Q: What does r²SCAN give for LiYb4AuO8 (space group Cmmm)?
A: The hole effective mass along a is 2.0 mₑ and the effective mass of holes in the c direction is 2.0 mₑ.

Q: What does r²SCAN give for GdSiO (space group R-3m)?
A: The basal-plane hole effective mass is 3.2 mₑ and the effective mass of holes in the c direction is 0.45 mₑ.

Q: What does r²SCAN give for Na2MgGeS4 (space group I-4)?
A: The basal-plane hole effective mass is 2.6 mₑ and the effective mass of holes in the c direction is 1.4 mₑ.

Task: estimate the r²SCAN result for Cu2ZnF8 (space group P21/c).
Answer: hole eff. mass (b direction) 1.7 mₑ and hole mass 17° off the a-axis 28 mₑ

Task: estimate the r²SCAN result for Li3AgS2 (space group Ibam).
Answer: effective mass of holes in the c direction 0.36 mₑ, hole effective mass along a 0.94 mₑ and hole eff. mass (b direction) 1.0 mₑ

Task: estimate the r2SCAN+rVV10 result for CsCeAgS3 (space group Cmcm).
Answer: hole effective mass along a 1.1 mₑ, effective mass of holes in the c direction 2.0 mₑ and hole eff. mass (b direction) 2.3 mₑ

Q: What does r²SCAN give for Mg2TiTa2N6 (space group C2/m)?
A: The hole effective mass along a is 0.34 mₑ, the hole eff. mass (b direction) is 0.36 mₑ and the effective mass of holes along c* is 5.1 mₑ.

Task: estimate the r2SCAN+rVV10 result for Tl2ReI2Cl4 (space group C2/m).
Answer: m* of holes at 2° from the c-axis 0.86 mₑ, hole eff. mass (b direction) 2.8 mₑ and hole mass 2° off the bc-plane normal 18 mₑ

Task: estimate the r2SCAN+U result for Ni3OF5 (space group P1).
Answer: effective mass of holes at an angle of 14° to [1−1−1] 5.2 mₑ and effective mass of holes at an angle of 4° to [11−1] 9.7 mₑ

Q: What does r2SCAN+U+rVV10 give for TlMgFeCl5 (space group C2/c)?
A: The m*h (∥ [101]) is 5.1 mₑ and the effective mass of holes at an angle of 5° to [10−1] is 17 mₑ.

Q: What does r2SCAN+U give for Ag(VO)2(PO4)2 (space group P21/c)?
A: The hole effective mass along a is 7.6 mₑ.

Q: What does r²SCAN give for KAuH3 (space group I4/mmm)?
A: The basal-plane hole effective mass is 0.21 mₑ and the effective mass of holes in the c direction is 2.2 mₑ.

Q: What does r2SCAN+rVV10 give for ordered Sn0.25Ge0.75S (space group Pm)?
A: The effective mass of holes at an angle of 3° to [10−1] is 2.5 mₑ and the effective mass of holes in the plane normal to that direction is 0.68 mₑ.

Task: estimate the r²SCAN result for stannite-type CuZn2InS4.
Answer: basal-plane hole effective mass 0.99 mₑ and effective mass of holes in the c direction 1.3 mₑ

Task: estimate the r2SCAN+rVV10 result for Cs2BaSn2Se4 (space group C2/m).
Answer: hole eff. mass (b direction) 0.26 mₑ, hole mass 9° off the a-axis 1.6 mₑ and hole effective mass at 9 degrees from the direction perpendicular to the ab plane 8.2 mₑ

Task: estimate the r2SCAN+rVV10 result for C11H8IN3O (space group P-1).
Answer: effective mass of holes at an angle of 3° to [1−11] 1.2 mₑ and hole effective mass mh* at 16° from [010] 5.5 mₑ

Task: estimate the r2SCAN+rVV10 result for C6H17Cl2N3O5Pt (space group P-1).
Answer: hole effective mass mh* at 7° from [010] 6.7 mₑ and m* of holes at 11° from the c-axis 47 mₑ

Q: What does r2SCAN+U give for PbCrO(BO3) (space group Pnma)?
A: The hole eff. mass (b direction) is 1.9 mₑ, the effective mass of holes in the c direction is 2.6 mₑ and the hole effective mass along a is 12 mₑ.

Q: What does r²SCAN give for RbCd(CO3)F (space group P-6c2)?
A: The basal-plane hole effective mass is 11 mₑ and the effective mass of holes in the c direction is 4.8 mₑ.

Q: What does r²SCAN give for AgC3O4N (space group Pbca)?
A: The effective mass of holes in the c direction is 1.5 mₑ, the hole eff. mass (b direction) is 1.7 mₑ and the hole effective mass along a is 5.2 mₑ.

Q: What does r2SCAN+rVV10 give for PrYNBr3 (space group C2/m)?
A: The hole eff. mass (b direction) is 0.83 mₑ.

Task: estimate the r2SCAN+rVV10 result for BaTeS2 (space group Imm2).
Answer: hole effective mass along a 0.37 mₑ, hole eff. mass (b direction) 0.65 mₑ and effective mass of holes in the c direction 1.8 mₑ

Q: What does r²SCAN give for Sc3AlSe6 (space group Cmc21)?
A: The hole effective mass along a is 0.28 mₑ, the effective mass of holes in the c direction is 1.5 mₑ and the hole eff. mass (b direction) is 4.0 mₑ.

Q: What does r²SCAN give for Ca6Au2N3Cl (space group P-3m1)?
A: The basal-plane hole effective mass is 4.8 mₑ.

Q: What does r²SCAN give for K3Sm2ErO6 (space group C2/m)?
A: The hole effective mass along a is 1.8 mₑ, the hole eff. mass (b direction) is 1.9 mₑ and the effective mass of holes along c* is 7.9 mₑ.

Task: estimate the r²SCAN result for KTe2O6 (space group C2/m).
Answer: hole mass 3° off the bc-plane normal 3.0 mₑ, m* of holes at 3° from the c-axis 8.0 mₑ and hole eff. mass (b direction) 12 mₑ

Task: estimate the r²SCAN result for Fr4PdSi2O7 (space group P-1).
Answer: m*h (∥ [111]) 3.5 mₑ

Q: What does r²SCAN give for Bi3O4At (space group P4/mmm)?
A: The basal-plane hole effective mass is 0.39 mₑ.

Q: What does r²SCAN give for Rb2ZnO2 (space group P21/c)?
A: The hole eff. mass (b direction) is 12 mₑ, the m* of holes at 16° from the c-axis is 16 mₑ and the hole mass 16° off the bc-plane normal is 41 mₑ.

Q: What does r2SCAN+rVV10 give for Cs2CuICl6 (space group I4/mmm)?
A: The basal-plane hole effective mass is 0.35 mₑ and the effective mass of holes in the c direction is 8.3 mₑ.

Q: What does r2SCAN+U give for CaTiW(PO4)3 (space group Cc)?
A: The hole mass 4° off the bc-plane normal is 16 mₑ, the m* of holes at 4° from the c-axis is 21 mₑ and the hole eff. mass (b direction) is 21 mₑ.

Q: What does r²SCAN give for Rb2Ag(BF4)F2 (space group P1)?
A: The hole eff. mass (b direction) is 7.6 mₑ and the hole effective mass along a is 24 mₑ.